Relaxed structures from a DFT study of interstitial Mn at the 90° Shockley partial in Si (Fd-3m)

They can include metastable forms and reference structures, such as a clean host or a free molecule. Learned potentials proposed many of the starting structures, and made any amorphous part.

The defect in the dipole's cell (MnSi576, charge -3), relaxed in r2SCAN:
577
Lattice="18.8433 -18.9121 -0.0004 21.0148 18.9121 -0.0003 0 0 15.3992" pbc="T T T"
Si 16.567 -15.341 0.047
Si 16.465 -12.981 0.023
Si 23.086 -12.989 0.038
Si 18.678 -12.195 0.025
Si 25.258 -12.152 0.039
Si 11.929 -9.851 0.015
Si 25.225 -9.817 0.002
Si 7.473 -6.656 0.033
Si 9.702 -5.783 0.034
Si 31.796 -2.811 0.018
Si 35.376 2.769 0.047
Si 30.76 3.36 0.025
Si 30.727 5.779 0.016
Si 32.954 6.663 0.022
Si 26.254 9.051 0
Si 28.493 9.856 0.017
Si 15.164 12.177 0.008
Si 21.75 12.214 0.017
Si 17.341 13.006 0.012
Si 23.966 13 0.028
Si 17.248 15.358 0.039
Si 19.427 16.164 0.047
Si 21.01 -16.15 0.069
Si 9.693 -3.366 0.054
Si 5.067 -2.747 0.078
Si 31.558 -0.475 0.131
Si 38.008 -0.383 0.091
Si 2.486 0.404 0.13
Si 35.782 0.422 0.102
Si 8.642 2.892 0.118
Si 4.342 3.57 0.08
Si 23.871 15.361 0.056
Si 4.736 -0.391 0.207
Si 9.096 0.61 0.49
Si 11.349 0.615 1.471
Si 15.743 -0.392 1.732
Si 13.143 -3.47 1.836
Si 15.443 -2.739 1.843
Si 22.385 -0.383 1.828
Si 17.999 0.396 1.798
Si 24.635 0.403 1.811
Si 18.278 2.746 1.843
Si 11.769 2.901 1.801
Si 13.981 3.596 1.826
Si 13.1 -13.014 1.95
Si 15.323 -12.204 1.944
Si 15.294 -9.835 1.92
Si 21.944 -9.843 1.925
Si 28.517 -9.791 1.887
Si 17.524 -9.051 1.917
Si 10.81 -9.028 1.942
Si 24.138 -9.034 1.924
Si 30.735 -6.776 1.905
Si 17.554 -6.689 1.887
Si 24.158 -6.692 1.898
Si 10.822 -6.621 1.948
Si 13.08 -5.852 1.881
Si 19.786 -5.898 1.888
Si 26.359 -5.911 1.891
Si 32.91 -5.95 1.927
Si 26.418 -3.575 1.88
Si 32.828 -3.616 1.948
Si 19.892 -3.539 1.861
Si 28.616 -2.866 1.922
Si 22.124 -2.735 1.866
Si 24.966 2.746 1.868
Si 27.274 3.466 1.874
Si 20.515 3.551 1.859
Si 27.335 5.847 1.9
Si 14.049 5.935 1.861
Si 20.627 5.911 1.883
Si 29.596 6.617 1.934
Si 16.253 6.71 1.878
Si 22.862 6.7 1.894
Si 9.685 6.803 1.875
Si 29.607 9.024 1.94
Si 16.274 9.055 1.904
Si 22.895 9.064 1.916
Si 11.901 9.818 1.886
Si 25.129 9.846 1.926
Si 18.472 9.859 1.912
Si 18.436 12.214 1.937
Si 25.105 12.218 1.949
Si 20.636 13.006 1.945
Si 17.7 -16.14 1.98
Si 19.895 -15.348 1.987
Si 19.789 -12.992 1.956
Si 21.985 -12.197 1.958
Si 6.316 -5.884 1.963
Si 6.246 -3.511 1.993
Si 34.981 -2.753 1.957
Si 8.464 -2.643 2.011
Si 34.719 -0.392 2.017
Si 39.042 0.413 2.03
Si 31.984 2.659 1.973
Si 5.438 2.766 2.015
Si 34.193 3.531 1.967
Si 7.566 3.66 2.031
Si 7.508 5.991 1.97
Si 20.535 15.362 1.971
Si 22.733 16.153 1.986
Si 29.277 -0.609 2.107
Si 1.424 -0.396 2.051
Si 32.481 0.334 2.112
Si 5.801 0.416 2.157
Si 8.079 -0.304 2.351
Si 12.382 -0.298 3.458
Si 14.671 0.402 3.637
Si 19.064 -0.397 3.734
Si 27.888 0.309 3.74
Si 14.992 2.749 3.744
Si 10.77 3.756 3.749
Si 18.634 -9.843 3.846
Si 14.162 -9.052 3.841
Si 20.847 -9.049 3.846
Si 27.415 -9.046 3.815
Si 14.191 -6.669 3.811
Si 20.875 -6.691 3.819
Si 27.414 -6.727 3.813
Si 29.631 -6.048 3.824
Si 16.444 -5.902 3.808
Si 23.085 -5.887 3.819
Si 29.644 -3.75 3.811
Si 16.543 -3.538 3.774
Si 23.178 -3.532 3.8
Si 18.803 -2.751 3.783
Si 25.391 -2.745 3.798
Si 12.024 -2.641 3.753
Si 25.644 -0.395 3.751
Si 21.309 0.409 3.752
Si 28.356 2.647 3.813
Si 21.599 2.76 3.785
Si 17.213 3.541 3.77
Si 23.862 3.547 3.794
Si 17.32 5.898 3.799
Si 23.967 5.91 3.817
Si 10.778 6.062 3.789
Si 12.996 6.743 3.791
Si 19.535 6.701 3.811
Si 26.224 6.671 3.826
Si 12.998 9.063 3.81
Si 19.567 9.06 3.834
Si 26.253 9.053 3.849
Si 15.19 9.854 3.829
Si 21.783 9.852 3.844
Si 21.008 -16.153 3.92
Si 16.554 -15.351 3.899
Si 16.456 -12.991 3.874
Si 23.083 -12.993 3.888
Si 18.67 -12.202 3.875
Si 25.255 -12.158 3.89
Si 11.923 -9.859 3.865
Si 25.22 -9.825 3.852
Si 7.474 -6.658 3.883
Si 9.703 -5.784 3.884
Si 9.694 -3.366 3.903
Si 31.761 -2.853 3.876
Si 5.068 -2.748 3.928
Si 31.194 -0.574 3.895
Si 37.961 -0.388 3.95
Si 35.361 2.753 3.899
Si 30.706 3.356 3.869
Si 4.341 3.566 3.931
Si 30.707 5.774 3.864
Si 32.94 6.651 3.871
Si 28.493 9.853 3.866
Si 15.154 12.193 3.855
Si 21.751 12.213 3.867
Si 17.334 13.012 3.862
Si 23.967 12.999 3.878
Si 17.229 15.364 3.886
Si 23.872 15.359 3.906
Si 19.412 16.164 3.896
Si 2.486 0.401 3.986
Si 35.712 0.399 3.97
Si 8.643 2.891 3.968
Si 4.737 -0.392 4.06
Si 9.102 0.61 4.338
Si 11.354 0.616 5.318
Si 28.998 -0.554 5.594
Si 15.743 -0.392 5.586
Si 28.516 -9.796 5.736
Si 30.73 -6.79 5.742
Si 17.549 -6.694 5.738
Si 24.152 -6.696 5.747
Si 13.079 -5.852 5.731
Si 19.781 -5.902 5.74
Si 26.353 -5.922 5.734
Si 26.424 -3.586 5.717
Si 13.143 -3.47 5.686
Si 19.884 -3.542 5.716
Si 28.623 -2.86 5.707
Si 15.442 -2.739 5.694
Si 22.114 -2.736 5.722
Si 22.356 -0.382 5.689
Si 17.999 0.395 5.656
Si 24.593 0.408 5.679
Si 18.279 2.746 5.695
Si 24.95 2.75 5.724
Si 11.771 2.902 5.65
Si 20.515 3.55 5.713
Si 27.253 3.488 5.735
Si 13.983 3.595 5.676
Si 14.05 5.935 5.712
Si 20.627 5.91 5.734
Si 16.254 6.71 5.725
Si 22.862 6.7 5.746
Si 9.685 6.8 5.726
Si 16.274 9.056 5.748
Si 11.902 9.809 5.737
Si 17.694 -16.144 5.828
Si 19.89 -15.351 5.837
Si 13.079 -13.04 5.798
Si 19.785 -12.996 5.805
Si 15.307 -12.22 5.792
Si 21.982 -12.2 5.807
Si 15.285 -9.847 5.769
Si 21.941 -9.847 5.775
Si 17.517 -9.058 5.767
Si 10.809 -9.029 5.791
Si 24.135 -9.038 5.773
Si 10.822 -6.622 5.798
Si 6.317 -5.885 5.812
Si 32.898 -5.944 5.779
Si 32.834 -3.604 5.808
Si 6.247 -3.512 5.842
Si 34.975 -2.738 5.812
Si 31.924 2.63 5.803
Si 34.153 3.495 5.81
Si 27.326 5.863 5.757
Si 7.508 5.989 5.82
Si 29.591 6.616 5.787
Si 29.606 9.024 5.792
Si 22.895 9.063 5.767
Si 25.129 9.846 5.777
Si 18.472 9.859 5.76
Si 18.434 12.214 5.783
Si 25.105 12.217 5.799
Si 20.634 13.005 5.794
Si 20.53 15.361 5.817
Si 22.729 16.151 5.834
Si 8.465 -2.644 5.86
Si 1.412 -0.4 5.9
Si 34.56 -0.392 5.866
Si 32.202 0.252 5.891
Si 39.022 0.406 5.876
Si 5.439 2.765 5.865
Si 7.567 3.658 5.881
Si 5.809 0.416 6.005
Si 8.085 -0.304 6.199
Si 12.381 -0.297 7.309
Si 27.897 0.303 7.479
Si 14.669 0.403 7.489
Si 29.621 -3.75 7.632
Si 16.541 -3.538 7.626
Si 23.188 -3.532 7.648
Si 18.799 -2.75 7.637
Si 25.406 -2.742 7.637
Si 12.025 -2.641 7.603
Si 19.066 -0.397 7.595
Si 25.649 -0.389 7.595
Si 21.311 0.41 7.623
Si 14.992 2.749 7.596
Si 21.597 2.761 7.641
Si 17.213 3.542 7.621
Si 10.771 3.755 7.599
Si 17.319 5.9 7.648
Si 10.778 6.061 7.64
Si 12.996 6.742 7.642
Si 16.547 -15.354 7.744
Si 16.452 -12.994 7.721
Si 23.084 -12.993 7.737
Si 18.667 -12.204 7.723
Si 25.255 -12.158 7.739
Si 11.922 -9.86 7.714
Si 18.633 -9.844 7.696
Si 25.22 -9.825 7.701
Si 14.161 -9.053 7.69
Si 20.847 -9.05 7.695
Si 27.415 -9.047 7.664
Si 7.473 -6.657 7.733
Si 14.19 -6.67 7.66
Si 20.875 -6.691 7.669
Si 27.413 -6.729 7.657
Si 29.63 -6.05 7.654
Si 16.444 -5.902 7.658
Si 23.087 -5.887 7.669
Si 9.703 -5.783 7.733
Si 31.746 -2.862 7.748
Si 28.357 2.638 7.651
Si 35.349 2.75 7.74
Si 30.708 3.35 7.718
Si 23.859 3.547 7.654
Si 30.707 5.772 7.718
Si 23.965 5.91 7.672
Si 32.939 6.649 7.72
Si 19.535 6.701 7.661
Si 26.221 6.678 7.685
Si 12.998 9.062 7.662
Si 19.567 9.06 7.682
Si 26.251 9.057 7.703
Si 15.191 9.849 7.674
Si 21.783 9.851 7.694
Si 28.492 9.855 7.717
Si 15.155 12.185 7.695
Si 21.751 12.212 7.715
Si 17.332 13.011 7.708
Si 23.968 12.997 7.727
Si 17.235 15.365 7.729
Si 19.414 16.163 7.744
Si 21.01 -16.153 7.767
Si 9.694 -3.366 7.753
Si 5.068 -2.749 7.776
Si 37.926 -0.392 7.786
Si 2.493 0.402 7.824
Si 35.658 0.391 7.786
Si 8.644 2.891 7.818
Si 4.342 3.567 7.779
Si 23.872 15.357 7.754
Si 4.742 -0.392 7.904
Si 31.22 -0.581 7.963
Si 9.101 0.611 8.19
Si 11.352 0.616 9.168
Si 29.05 -0.589 9.274
Si 15.742 -0.392 9.439
Si 13.143 -3.47 9.537
Si 15.442 -2.739 9.545
Si 17.997 0.396 9.511
Si 24.641 0.403 9.548
Si 18.277 2.747 9.547
Si 11.77 2.902 9.501
Si 13.982 3.596 9.527
Si 13.089 -13.024 9.647
Si 15.315 -12.211 9.642
Si 15.29 -9.84 9.618
Si 21.946 -9.842 9.624
Si 28.517 -9.793 9.586
Si 17.521 -9.054 9.616
Si 10.81 -9.027 9.641
Si 24.141 -9.032 9.622
Si 30.726 -6.774 9.586
Si 17.553 -6.691 9.588
Si 24.162 -6.688 9.596
Si 10.822 -6.621 9.647
Si 32.909 -5.968 9.626
Si 13.08 -5.851 9.581
Si 19.785 -5.899 9.59
Si 26.366 -5.912 9.581
Si 26.435 -3.572 9.565
Si 19.89 -3.539 9.564
Si 28.655 -2.883 9.554
Si 22.123 -2.734 9.57
Si 22.388 -0.382 9.551
Si 24.962 2.748 9.577
Si 27.267 3.474 9.586
Si 20.514 3.551 9.568
Si 14.049 5.935 9.563
Si 20.626 5.911 9.587
Si 27.332 5.854 9.607
Si 29.594 6.62 9.638
Si 16.253 6.71 9.574
Si 22.861 6.7 9.6
Si 9.686 6.802 9.576
Si 29.606 9.026 9.642
Si 16.274 9.055 9.597
Si 22.895 9.063 9.618
Si 11.899 9.821 9.585
Si 25.129 9.845 9.632
Si 18.472 9.858 9.608
Si 18.435 12.213 9.628
Si 20.635 13.005 9.641
Si 17.698 -16.142 9.671
Si 19.894 -15.348 9.683
Si 19.788 -12.992 9.652
Si 21.985 -12.196 9.656
Si 6.317 -5.885 9.662
Si 32.851 -3.637 9.652
Si 6.246 -3.512 9.691
Si 34.986 -2.755 9.663
Si 8.464 -2.644 9.71
Si 1.42 -0.398 9.732
Si 34.627 -0.403 9.744
Si 39.035 0.41 9.693
Si 31.953 2.65 9.66
Si 5.439 2.766 9.714
Si 34.175 3.516 9.66
Si 7.567 3.66 9.73
Si 7.508 5.991 9.669
Si 25.105 12.217 9.651
Si 20.534 15.361 9.664
Si 22.732 16.152 9.681
Si 32.336 0.297 9.829
Si 5.806 0.417 9.854
Si 8.082 -0.305 10.05
Si 12.376 -0.298 11.159
Si 14.664 0.403 11.338
Si 19.075 -0.396 11.445
Si 25.779 -0.391 11.434
Si 28.107 0.275 11.352
Si 14.99 2.749 11.446
Si 10.77 3.756 11.45
Si 18.639 -9.837 11.545
Si 14.166 -9.046 11.54
Si 20.853 -9.043 11.545
Si 27.422 -9.034 11.514
Si 14.193 -6.665 11.51
Si 20.883 -6.685 11.518
Si 27.425 -6.712 11.508
Si 29.64 -6.013 11.503
Si 16.447 -5.899 11.508
Si 23.097 -5.88 11.518
Si 29.659 -3.704 11.513
Si 16.546 -3.536 11.476
Si 23.199 -3.523 11.493
Si 18.806 -2.748 11.487
Si 25.419 -2.731 11.484
Si 12.022 -2.642 11.453
Si 21.326 0.407 11.474
Si 28.404 2.639 11.499
Si 21.604 2.76 11.492
Si 17.21 3.543 11.471
Si 23.869 3.543 11.507
Si 17.318 5.901 11.498
Si 23.969 5.906 11.524
Si 10.777 6.062 11.49
Si 12.994 6.747 11.492
Si 19.533 6.703 11.511
Si 26.229 6.663 11.539
Si 12.996 9.069 11.509
Si 19.566 9.062 11.532
Si 15.194 9.844 11.525
Si 21.782 9.853 11.544
Si 15.163 12.177 11.548
Si 21.01 -16.15 11.615
Si 16.564 -15.343 11.592
Si 16.462 -12.984 11.57
Si 23.086 -12.989 11.586
Si 18.675 -12.197 11.573
Si 25.258 -12.153 11.588
Si 11.928 -9.85 11.564
Si 25.226 -9.818 11.551
Si 7.473 -6.657 11.583
Si 9.702 -5.784 11.583
Si 9.692 -3.367 11.603
Si 31.807 -2.877 11.596
Si 5.068 -2.748 11.625
Si 37.995 -0.386 11.622
Si 35.762 0.411 11.618
Si 35.371 2.763 11.588
Si 30.737 3.377 11.57
Si 4.342 3.569 11.628
Si 30.721 5.789 11.568
Si 32.951 6.664 11.571
Si 26.254 9.047 11.555
Si 28.493 9.854 11.569
Si 21.75 12.214 11.565
Si 17.34 13.005 11.557
Si 23.967 13 11.577
Si 17.243 15.355 11.584
Si 23.872 15.36 11.603
Si 19.422 16.162 11.592
Si 2.487 0.403 11.67
Si 8.642 2.892 11.668
Si 31.41 -0.58 11.849
Si 4.737 -0.391 11.752
Si 9.097 0.611 12.041
Si 11.348 0.616 13.019
Si 29.311 -0.607 13.161
Si 15.739 -0.392 13.285
Si 28.518 -9.789 13.435
Si 30.736 -6.765 13.427
Si 17.559 -6.685 13.437
Si 24.164 -6.686 13.447
Si 13.08 -5.851 13.431
Si 19.791 -5.894 13.439
Si 26.365 -5.903 13.429
Si 26.426 -3.564 13.415
Si 13.143 -3.47 13.386
Si 19.9 -3.535 13.414
Si 28.629 -2.859 13.413
Si 15.442 -2.738 13.393
Si 22.137 -2.732 13.419
Si 22.432 -0.384 13.385
Si 17.994 0.397 13.354
Si 24.707 0.393 13.382
Si 18.277 2.748 13.395
Si 24.983 2.741 13.425
Si 11.768 2.902 13.351
Si 27.295 3.443 13.446
Si 13.98 3.597 13.376
Si 20.513 3.552 13.413
Si 14.048 5.936 13.412
Si 20.625 5.912 13.435
Si 16.253 6.71 13.426
Si 22.86 6.701 13.446
Si 9.686 6.805 13.426
Si 16.275 9.055 13.45
Si 11.9 9.826 13.435
Si 17.703 -16.138 13.524
Si 19.897 -15.346 13.534
Si 13.109 -13.001 13.497
Si 19.791 -12.99 13.503
Si 15.331 -12.196 13.492
Si 21.987 -12.194 13.506
Si 15.298 -9.829 13.468
Si 21.948 -9.84 13.474
Si 10.811 -9.027 13.492
Si 17.528 -9.046 13.466
Si 24.142 -9.03 13.472
Si 10.822 -6.621 13.498
Si 32.923 -5.973 13.481
Si 6.316 -5.884 13.512
Si 32.855 -3.646 13.515
Si 6.245 -3.511 13.542
Si 34.996 -2.759 13.516
Si 32.001 2.681 13.497
Si 34.208 3.546 13.511
Si 27.345 5.833 13.46
Si 7.508 5.993 13.519
Si 29.6 6.619 13.491
Si 29.608 9.025 13.493
Si 22.894 9.065 13.467
Si 25.128 9.847 13.478
Si 18.473 9.858 13.46
Si 18.437 12.212 13.482
Si 25.104 12.219 13.499
Si 20.637 13.006 13.492
Si 20.537 15.362 13.516
Si 22.734 16.154 13.532
Si 8.463 -2.643 13.56
Si 1.429 -0.395 13.588
Si 34.776 -0.394 13.568
Si 32.57 0.369 13.61
Si 39.049 0.415 13.557
Si 5.438 2.767 13.564
Si 7.566 3.661 13.58
Si 5.8 0.417 13.703
Si 8.078 -0.304 13.9
Si 12.376 -0.297 15.009
Si 14.664 0.403 15.187
Si 16.546 -3.535 15.323
Si 23.207 -3.522 15.348
Si 18.806 -2.748 15.332
Si 25.425 -2.726 15.345
Si 12.023 -2.642 15.303
Si 19.076 -0.396 15.28
Si 25.78 -0.382 15.315
Si 28.106 0.247 15.293
Si 21.328 0.407 15.297
Si 14.989 2.749 15.294
Si 21.605 2.759 15.334
Si 17.21 3.543 15.32
Si 23.869 3.543 15.344
Si 10.769 3.756 15.299
Si 17.318 5.901 15.349
Si 10.777 6.062 15.339
Si 12.994 6.746 15.34
Si 18.64 -9.836 15.396
Si 14.167 -9.046 15.39
Si 20.853 -9.043 15.395
Si 27.422 -9.034 15.364
Si 14.193 -6.665 15.36
Si 20.884 -6.684 15.368
Si 27.411 -6.71 15.36
Si 29.643 -6.059 15.366
Si 16.447 -5.898 15.357
Si 23.097 -5.879 15.369
Si 29.629 -3.765 15.375
Mn 29.568 -1.479 15.373
Si 28.431 2.602 15.371
Si 23.969 5.907 15.367
Si 19.533 6.703 15.361
Si 26.227 6.668 15.377
Si 12.997 9.068 15.358
Si 19.566 9.062 15.384
Si 15.195 9.844 15.38
Si 21.782 9.854 15.394
